{"formula": "the aqueous conversion of [CeF5(OH)]²⁻ (octahedral, singlet) to [CeF5(OH)(H2O)]²⁻ (capped octahedral, singlet)", "case": "balanced by liquid water", "xc": "ωB97M-V/SMD//B3LYP-D4 with 12 explicit outer waters and a learned potential's vibrations", "remark": "not checked against measurements; unsure by about 10 kJ/mol", "standard Gibbs energy change at 25 °C [kJ mol⁻¹]": 53.0}
{"formula": "F-43m InSb host with zinc incorporated at 1.56% of the indium lattice positions (2.3×10²⁰ cm⁻³)", "case": "periodic neutral dopants, pristine r2SCAN+rVV10 cell", "xc": "DFT (r2SCAN)", "remark": "not checked against measurements", "SOC correction to EV − EF in a rigid-band model of the pristine host at equal hole density [eV]": 0.124}
{"formula": "Y/Mo co-doped tetragonal ZrO2 (P42/nmc) with 6.25% Y and 3.12% Mo on the cation sites", "case": "zero stress, one Zr29Y2MoO64 special quasirandom structure (SQS)", "xc": "hybrid DFT (HSE06)", "remark": "not checked against measurements", "pseudocubic short-axis length [Å]": 5.092, "intermediate edge length of the pseudocubic cell [Å]": 5.107, "length of the longest pseudocubic cell edge [Å]": 5.199}
{"formula": "reaction Ir(MeCp)(chd)* → Ir(cyclo[CH2CHCHCHCHCH])(MeCp)* + H* on Ir(111) precovered with 5.6 CO per nm²", "case": "1.61 nm² cell, chd: 1,3-cyclohexadiene", "xc": "harmonic transition-state theory on r2SCAN+rVV10//rev-vdW-DF2", "remark": "the same calculation in rev-vdW-DF2 missed its lab check on clean surfaces' barriers; any barrier to entering the layer is left out; may be too fast, as any rise to the separated fragments isn't counted", "log₁₀ of the reaction probability per gas-surface collision at 300 °C, without blocking by the layer": 0.0}
{"formula": "magnesium and titanium co-doped AlN, hexagonal BN-like polymorph with planarity enforced, 16.7% and 16.7% of cation sites respectively", "case": "on a wurtzite-phase (0001) template at +2% epitaxial strain, single quasirandom Al32Mg8Ti8N48 supercell", "xc": "DFT-PBEsol", "remark": "not checked against measurements", "cell length a [Å]": 3.257, "lattice constant c [Å]": 4.315}
{"formula": "HfC", "sg": "Fm-3m", "case": "Zn diffusion by exchange with a vacancy, substitutional on the Hf site, paired with V_Hf", "xc": "optB86b-vdW on r2SCAN geometries", "remark": "not checked against measurements; activation energies built on it missed their lab check", "barrier to long-range 3D migration [eV]": 5.42, "highest saddle-point energy for solute jumps, relative to the most stable solute–vacancy pair [eV]": 2.59}
{"formula": "aqueous equilibrium [Pt(SO4)(H2O)3] + SO4²⁻ ⇌ [Pt(SO4)2(H2O)2]²⁻ + H2O", "case": "ligand, in any protonation state: sulfate", "xc": "r2SCAN-D4/SMD//B3LYP-D4 with no outer waters", "remark": "the same calculation in ωB97M-V/SMD missed its lab check; the method's mean absolute error on like measurements is 10.1 log units", "base-10 logarithm of the binding constant K at 25 °C": 12.5}
{"formula": "a-In–Ga–Zn–O with cation ratio In:Ga:Zn = 3:1:1", "case": "Zn atom (bonded to 4 O; to 3 O without the defect; 3.31 Å from the defect) at an O vacancy (charge +2; the missing O was bonded to 3 In; nearest metals In at 2.4 Å, In at 2.5 Å, In at 3.0 Å, Zn at 3.1 Å and In at 3.2 Å)", "xc": "DFT (r2SCAN)", "remark": "not checked against measurements; a learned potential made the glass; without the cell's charged background, about 0.2 eV higher per unit of positive charge; with the core hole its sign may differ", "initial-state Zn 1s binding energy relative to the average for zinc in the defect-free film [eV]": 0.04, "Zn 1s BE shift (initial state only, same atom, defective minus pristine) [eV]": -0.15}
{"formula": "free h-BN monolayer in vacuum", "case": "one impact of a neutral 5 eV F atom, incident along the normal, on a line that passes 0.71 Å from B at the top and 0.73 Å from N at the top, slab at 0 K, at the moment of the greatest force on the projectile", "xc": "HSE06 on r2SCAN geometries", "remark": "not checked against measurements; one trajectory, not a mean", "potential energy relative to the slab at rest and the projectile at infinity [eV]": 2.42}
{"formula": "MgO", "sg": "Fm-3m", "case": "Na on Mg's site next to a vacancy of Mg, charge +1, spin 2, about C2v symmetry, nucleus: O with 5 Mg at 2.06 to 2.09 Å, 3.04 Å from the atom with the most spin, mean of 2 alike", "xc": "hybrid DFT (HSE06)", "oxygen-17 hyperfine interaction tensor eigenvalue closest to zero [MHz]": -0.03, "¹⁷O HFC principal value Aii (second largest in magnitude) [MHz]": 0.25, "¹⁷O principal hyperfine coupling constant (largest in magnitude) [MHz]": -16.4, "core spin-polarisation contribution to A_iso(¹⁷O) [MHz]": 6.43}
{"formula": "an extra Co atom in amorphous ZnSnO3", "case": "charge +2, mean over cells", "xc": "DFT (r2SCAN)", "remark": "a learned potential made the glass", "QTAIM charge of Co at the transition state of migration [e]": 1.25, "net spin moment at the migration saddle point [Bohr magnetons]": 3, "dNN(Co) at the migration transition state [Å]": 1.90, "transition-state strain energy of the glass matrix for migration [eV]": 3.34}
{"formula": "luzonite-type AlGa3As4", "case": "Si interstitial, ordered alloy", "xc": "DFT (r2SCAN)", "remark": "the guest may have taken a host atom's site", "Bader charge of the Si atom in charge state +4 [e]": 1.15}
{"formula": "amorphous SiO2 with 4.1 OH per nm²", "case": "reaction O-H* + O-GeF3* → (O)2GeF2* + HF (later ligand exchange; following O-H* + GeF4 → O-GeF3* + HF; the grafted Ge is bonded to one O and one OH of the surface), 1.45 nm² cell", "xc": "r2SCAN+rVV10", "remark": "one patch of a glass that a learned potential made", "d(H–F) at the TS (bond formed) [Å]": 1.19, "transition-state interatomic distance of the O–H bond broken in the reaction [Å]": 1.19, "transition-state interatomic distance of the Ge–F bond broken in the reaction [Å]": 1.96, "minimum possible magnitude of the imaginary frequency at the saddle point [cm-1]": 753}
{"formula": "Si(100)-(2×1):H with one H per dimer atom", "case": "etch step (*Si)2(*SiH)Si• + CH2F2(g) → (*Si)2(*SiH)SiF + CH2F(g) (the dangling bond taking F from CH2F2), periodic slab with a lateral area of 1.18 nm²", "xc": "r2SCAN+rVV10", "bond length d_Si–F in the product for the bond formed in the reaction [Å]": 1.62}
{"formula": "H interstitial close to the Si(001)/Si2N2O interface", "case": "Δz = 2.7 Å into Si from interface 1, 1 N bonded in the +1 state, 1 Si in the -1 state", "xc": "hybrid DFT (HSE06)", "remark": "one site in one model; its depth differs with its charge", "spin-only total magnetic moment of the supercell, charge state +1 [Bohr magnetons]": 0.00, "minimum bond length at the H atom (H–N bond), charge state +1 [Å]": 1.028, "IAO charge of the H atom, charge state +1 [e]": 0.32}
{"formula": "amorphous InGaO_x (In/Ga = 1/2)", "case": "O atom (bonded to 3 In and 1 Ga at 1.93 to 2.29 Å), pristine, quenched model 3", "xc": "LAK on r2SCAN geometries", "remark": "such values missed their lab check; a learned potential made the glass", "¹⁷O QCC (C_Q) [MHz]": 2.22}
{"formula": "Al2MgO4 spinel", "sg": "Fd-3m", "case": "Pd at the Al position, dopant-favourable growth limit, (Δμ_Pd, Δμ_Al) = (-0.08, -6.77) eV with respect to the elements", "xc": "r2SCAN with HSE06 band edges", "remark": "not checked against measurements", "formation energy (charge +1, Fermi level at VBM) [eV]": -2.06, "formation energy (charge 0, Fermi level at VBM) [eV]": 1.13, "formation energy (charge -1, Fermi level at VBM) [eV]": 5.10, "formation energy (charge -2, Fermi level at VBM) [eV]": 10.90, "defect formation energy with EF halfway between the VBM and CBM [eV]": 1.13}
{"formula": "reaction Al(CH3)3* → Al(CH3)2* + CH3* on Al-terminated RuAl(100) precovered with 1.9 tmm per nm²", "case": "1.07 nm² cell, tmm: trimethylenemethane", "xc": "r2SCAN+rVV10//rev-vdW-DF2", "remark": "the same calculation in rev-vdW-DF2 missed its lab check on clean surfaces' barriers", "reverse activation barrier from the separately adsorbed products [eV]": 0.74}
{"formula": "AlV2C", "sg": "P6_3/mmc", "case": "Zn at the C position", "xc": "optB86b-vdW on r2SCAN geometries", "remark": "not checked against measurements", "solution energy of Zn relative to bulk Zn and diamond [eV]": 5.73}
{"formula": "monoclinic HfO2", "sg": "P2_1/c", "case": "vacancy on the O sublattice adjacent to W at the Hf position, charge 0, spin 1, on the O site with 4 Hf at a mean 2.20 Å, about C1 symmetry, nucleus: Hf with 7 O at 2.04 to 2.27 Å, 3.33 Å from the atom with the most spin", "xc": "hybrid DFT (HSE06)", "remark": "hardly checked against measurements for such a metal; the isotropic part lacks core polarization", "¹⁷⁷Hf principal hyperfine coupling constant (smallest in magnitude) [MHz]": 5.58, "¹⁷⁷Hf principal hyperfine coupling constant (middle by magnitude) [MHz]": 5.99, "largest-magnitude principal value of the ¹⁷⁷Hf hyperfine tensor [MHz]": 6.59}
{"formula": "wz-CaO with 8 Zn in place of Ca in 16 formula units", "case": "single quasirandom configuration, fully relaxed at zero pressure", "xc": "r2SCAN+rVV10", "remark": "not checked against measurements; the wurtzite cell's phonons weren't tested", "energy above the rock-salt phase [meV per formula unit]": 73.1}
{"formula": "Ta2N", "sg": "P-31m", "case": "Cd diffusion by exchange with a vacancy, substitutional on the Ta site, paired with V_Ta", "xc": "DFT (r2SCAN)", "Bader charge on Cd at the saddle point [e]": 0.24, "m_Cd at the TS [Bohr magnetons]": 0, "relaxation volume at the saddle point [Å^3]": 2.6, "shortest Cd–N separation in the transition-state geometry [Å]": 2.34, "shortest Cd–Ta separation in the transition-state geometry [Å]": 2.92}
{"formula": "amorphous In-Ga-Zn oxide (In:Ga:Zn = 3:2:1)", "case": "O atom (bonded to 2 In and 2 Zn; to 3 In and 1 Zn without the defect; 2.80 Å from the defect) at interstitial H (charge -1; as a hydroxyl; nearest metals Ga at 2.3 Å, Zn at 2.6 Å, In at 2.7 Å, Ga at 2.7 Å and Ga at 3.0 Å)", "xc": "DFT (r2SCAN)", "remark": "such values missed their lab check; a learned potential made the glass; it may ionize in a larger cell; metals trap two of the electrons, and in HSE06 such forms are almost never as stable as charge +1", "¹⁷O QCC (C_Q) [MHz]": 2.76, "electric field gradient asymmetry parameter": 0.45}
{"formula": "wurtzite AlN", "sg": "P6_3mc", "case": "Zr at the Al position adjacent to B at the Al position, ground-state structure at each charge state q", "xc": "hybrid DFT (HSE06)", "remark": "not checked against measurements", "relaxation volume at charge -1, Fermi level at the top of the valence band [Å^3]": 4.6, "relaxation volume (charge state -1, electron reservoir at the CBM) [Å^3]": -2.4, "dΔE_f/dε for (001) in-plane biaxial strain (positive in tension), q = -1, εF = 0 at the VBM [meV/%]": -269, "dE_f/dε for uniaxial stress ∥ [100] (ε > 0 in tension, q = -1, EF = E_VBM, min. over orientations) [meV/%]": -142, "max ∂E_form/∂ε for [100] uniaxial stress, tension positive, maximum taken over orientations, charge state q = -1, εF = VBM [meV/%]": -3}
{"formula": "polar Pca2_1 HfO2(001) slab between the (110) faces of two tungsten electrodes shorted together", "case": "8 cation planes thick, bcc W strained to fit the film, abrupt single-domain model, polarization counted from cubic fluorite, with 1/2 O removed and 1/2 N added for each outermost cation at its top interface", "xc": "RPBE on r2SCAN+rVV10 geometries", "remark": "not checked against measurements", "Δ[(φn,top + φn,bottom)/2] between polarization states (up − down) [eV]": -0.48, "energy per unit area for upward polarization relative to downward [J/m²]": 0.25}
{"formula": "hydroxyl-covered anatase TiO2(001) with a terminal OH density of 4.7 × 10¹⁴ cm⁻²", "case": "surface O atom (bonded to Ti, and to Ti of the adsorbate; 0.5 Å below the adsorbate-free surface's top heavy atom) beside the adsorbed product of the step O-H* + TiBr4 → O-TiBr3* + HBr, at a coverage of 0.78/nm²", "xc": "r2SCAN+rVV10", "remark": "the real surface's full reconstruction is left out; the product may have lower forms", "r(O-Ti) [Å]": 1.82, "d(O–Ti_ads) [Å]": 1.80}
{"formula": "HfS2, P-3m1 phase, with 4.17% of Hf replaced by Re (6.2 × 10^20 cm^-3)", "case": "ordered uncharged dopants in a bulk layered crystal, r2SCAN+rVV10-optimized lattice of the undoped material, spin-orbit effects ignored", "xc": "r2SCAN on r2SCAN+rVV10 geometries", "remark": "not checked against measurements; one dopant per cell can't show mixed charge states", "ratio of free-carrier concentration in the host bands to dopant concentration": 0.00}
{"formula": "crystalline GaAlAs2 (P-4m2) with 6.8×10²⁰ cm⁻³ of Mg impurities at 6.25% Al-site occupancy", "case": "atomically ordered alloy, neutral dopants on a regular lattice, r2SCAN cell of the dopant-free crystal, SOC off", "xc": "DFT (r2SCAN)", "remark": "not checked against measurements", "Ec(Γ) − E_CBM in the undoped host [eV]": 0.074, "change with doping in the energy of the zone-centre valley relative to the conduction band edge [eV]": -0.004, "energy of the conduction valley at 0.94 of the way from Γ to M relative to the band edge in the undoped host [eV]": 0.304, "change upon doping in the energy offset from the CBM of the conduction valley at fractional position 0.94 on the path from Γ to M [eV]": 0.016}
{"formula": "GaN(10-10) (clean surface)", "case": "surface Ga atom (bonded to 3 N, and to I of the adsorbate; level with the adsorbate-free surface's top heavy atom) beside reacted SiH2I2 (split into H2ISi (on Ga and N) and I (on Ga)), at a coverage of 1.01/nm²", "xc": "r2SCAN on r2SCAN+rVV10 geometries", "remark": "other products may be lower", "atoms-in-molecules (AIM) charge on Ga in the ground state [e]": 1.49, "Bader charge of Ga with the core hole (hole charge included) [e]": 1.71}
{"formula": "clean Cu(100)", "case": "C atom (bonded to 2 C and N, and to Cu of the surface) of intact adsorbed aniline, at a coverage of 0.99/nm²", "xc": "RPBE ΔSCF on r2SCAN+rVV10 geometries", "remark": "its lab check passed, but had no case like this", "C 1s BE (vs. EF, one-point calibration to experiment) [eV]": 285.73}
{"formula": "cubic Y2O3", "sg": "Ia-3", "case": "In migration by the interstitial mechanism, path: the lowest for long-range travel, charge +1", "xc": "DFT (r2SCAN)", "remark": "a rival form or path lies close; not checked against measurements", "Em(ΔV/V0 = -1.5%, hydrostatic strain) [eV]": 1.088, "Em(ΔV/V0 = +1.5%, hydrostatic strain) [eV]": 0.956, "activation energy for migration in the most favorable orientation, (001) biaxial strain of -2% [eV]": 0.971, "activation energy for migration in the most favorable orientation, (001) biaxial strain of +2% [eV]": 0.762, "lowest migration barrier over all orientations with uniaxial stress along [110] giving -1% strain [eV]": 1.031, "lowest migration barrier over all orientations with uniaxial stress along [110] giving +1% strain [eV]": 1.016}
{"formula": "m-ZrO2", "case": "La at the Zr position adjacent to Al at the Zr position, charge -1, spin 1/2, about C1 symmetry, nucleus: Zr with 7 O at 2.08 to 2.22 Å, 3.1 Å from the atom with the most spin", "xc": "PBEsol on HSE06 geometries", "remark": "this charge is never the stable one; the isotropic part lacks core polarization", "b(⁹¹Zr) (axial hf coupling, A∥ = a + 2b) [MHz]": 0.23}